Within r2SCAN+D3(BJ)-ATM, a sheet of Ti2Sn2S4TeSe3 is found to have a ΔE_f of -0.80 eV/atom.
Within PW91, InGa2P2As (Imm2) is found to have a ΔE_f of -0.33 eV/atom.
Within PBE+D3(BJ), AlBiO3 (R-3) (remark: doubtful: it includes the strain energy of another functional's geometry) is found to have a ΔE_f of -2.06 eV/atom.
Within PBE+D3(BJ), ordered Mg0.5Zn0.5S0.5Se0.5 (R3m) (remark: doubtful: it includes the strain energy of another functional's geometry) is found to have a ΔE_f of -1.00 eV/atom.
Al6P4SbAs (Cm) was studied in LAK (remark: doubtful: it includes the strain energy of another functional's geometry), where its ΔE_f equals -0.60 eV/atom.
ordered Hf0.5Zr0.5S2 (P2/m) was studied in DFT-LDA (remark: doubtful: it includes the strain energy of another functional's geometry), where its ΔE_f equals -1.69 eV/atom.
IrRhPt2O8 (Pmmm) was studied in GGA-PBE, where its ΔE_f equals -0.64 eV/atom.
Within PET-MAD-S 1.6+D3(BJ) (machine-learned potential), ordered Mg0.5Cd0.5I2 (P21/m) is found to have a ΔE_f of -1.17 eV/atom.
CdAl2O4 (Cmcm) was studied in SevenNet-0 (machine-learned potential), where its ΔE_f equals -2.39 eV/atom. In the lab, CdAl2O4 (phase not stated) shows a formation enthalpy of -458.8 kcal/mol (298 K).
BaCoNiAs2 (I-4m2) was studied in GGA-PBE, where its ΔE_f equals -0.59 eV/atom.
Within r2SCAN meta-GGA, a sheet of Ti2SnS3Se3 is found to have a ΔE_f of -1.02 eV/atom.
PtNiGeSi (Pmm2) was studied in GGA-PBE (remark: doubtful: it includes the strain energy of another functional's geometry), where its ΔE_f equals -0.33 eV/atom.